crystal	space group	system	theory	total spin moment per cell [μB]	max. atomic spin moment ms [μB]
InGaAl2N4	P-42c	neutral V_{Al} center (site 1 of 2), calculated in a cell of 32 atoms	r²SCAN+rVV10	3	0.562